BaNH (Ibam) | r2SCAN+rVV10 | heat of formation -0.77 eV/atom [measured: BaNH (Fm-3m): formation enthalpy = -225 kJ/mol (298 K)]
CsLaBe4N4 (P4/mcc) | r2SCAN+rVV10 | heat of formation -1.00 eV/atom
PdSb2F14 (P-1) | r2SCAN+rVV10 | heat of formation -2.07 eV/atom
BN (P-6m2) | HSE06+D3 | heat of formation -1.35 eV/atom [measured: BN (hexagonal, P63/mmc): formation enthalpy = -60.2 kcal/mol (298 K, fluorine combustion calorimetry)]
1T-SiTe2 (P-3m1) | r2SCAN+D4 | heat of formation 0.04 eV/atom
Ba(OH)2 (P-3m1) | DFT (r2SCAN) | heat of formation -1.89 eV/atom [measured: Ba(OH)2 (phase not stated): formation enthalpy = -945 kJ/mol (298 K)]
NaNO2 (sodium nitrite) (Imm2) | DFT (r2SCAN) | heat of formation -0.93 eV/atom [measured: formation enthalpy = -358.7 kJ/mol (298 K)]
Re2Os2Pt (Cmcm) | DFT (r2SCAN) | heat of formation -0.14 eV/atom
K2Zn2O3 (P2_1/c) | DFT (r2SCAN) | heat of formation -1.55 eV/atom
YPt2TlP2 (P-3m1) | DFT (r2SCAN) | heat of formation -0.88 eV/atom
HfAgGa (P-6m2) | DFT (r2SCAN) | heat of formation -0.26 eV/atom
BaLa2PtO5 (P4/mbm) | DFT (r2SCAN) | heat of formation -2.90 eV/atom